When triclinic magnesium pyrovanadate is calculated with DD-RSH-CAM, the calculated excess of the least direct gap over the band gap by DD-RSH-CAM is 0.02 eV.
When the (120) surface plane of GaZnY3CaSe8 [Pmn21] is calculated with r2SCAN+rVV10, the surface energy is 0.7 J/m².
We ran r2SCAN on Y2PbO2 [I4/mmm] and found that its shear modulus is 33 GPa and its Young's modulus is 86 GPa.
When ZnNa2GeO4 [Pc] is calculated with HSE06, the calculated band gap is 4.5 eV.
We ran r2SCAN on Hf2GeB2 [P63/mmc] and found that its shear modulus is 136 GPa and its Young's modulus is 326 GPa.
When NdCuO3 [R-3c] is calculated with r2SCAN, the shear modulus is 88 GPa and the Young's modulus is 228 GPa.
When the (101) surface plane of AlPt2Ge [P21/c] is calculated with PBEsol, the work function is 4.7 eV.
When NbRaO3 [Cmcm] (without spin polarization) is calculated with r2SCAN+rVV10, the volume is 14 Å³ per atom.